formula, symmetry, case, method, remark, surface formation energy [J m-2]
Ni-In-Bi compound Ni₂In₂Bi, P3m1, "(112̄0) surface plane, 4.4 Å thick", r²SCAN, -, 0.7
Ta-V-W compound TaVW₄, P4/mmm, "(110) surface plane, 4.4 Å thick", HSE12+SOC, doubtful: it includes the strain energy of another functional's geometry, 3.6
Ir₃Se₂Te₄(110) surface, C2/m, 3.9 Å thick, PET-OMat-S (machine-learned potential), -, 0.7
Sc-Mn-Cu compound Sc₅MnCu₄, P4/mmm, "(110) surface plane, 4.5 Å thick", LDA, doubtful: it includes the strain energy of another functional's geometry, 1.2
Sc-Au-In compound ScAuIn, P6₃/mmc, "(101̄0) surface plane, 8.3 Å thick", GGA-PBEsol, -, 1.4
ordered CdS₀.₂Se₀.₂Te₀.₆(112̄0) surface, R3m, 4.4 Å thick, PET-OMat-S (machine-learned potential), -, 0.2
Ta-Pd compound TaPd, P4/nmm, "(100) surface plane, 6.6 Å thick", HSE06, doubtful: it includes the strain energy of another functional's geometry, 2.7
tristrontium dibismuthide (Sr₃Bi₂), P3̄m1, "(112̄0) surface plane, 11.2 Å thick", r2SCAN+SOC, doubtful: it includes the strain energy of another functional's geometry, 0.5
Sr-Ca-Zn-Ga compound SrCa₂Zn₂Ga₂, R3̄m, "(112̄0) surface plane, 11.2 Å thick", r²SCAN, -, 0.9
ordered ZnS₀.₄Se₀.₂Te₀.₄(010) surface, Cm, 6.0 Å thick, LDA, doubtful: it includes the strain energy of another functional's geometry, 0.6
Hf-Zr-Cu compound HfZr₂Cu, P4/mmm, "(110) surface plane, 11.1 Å thick", MACE-MPA-0 (machine-learned potential), -, 1.6
Mo-Ag compound Mo₅Ag, C2/m, "(110) surface plane, 7.7 Å thick", LDA, doubtful: it includes the strain energy of another functional's geometry, 2.9